r2SCAN run on InSc2Al4N7 (space group R3m), -1% isotropic strain within the (0001) plane finished: strain normal to the (0001) plane = 0.472 %
r2SCAN+D3(BJ) run on ordered In0.875Ga0.125Se0.5S0.5 (space group P3m1), +3% isotropic strain within the (0001) plane finished: strain normal to the (0001) plane = -2.224 %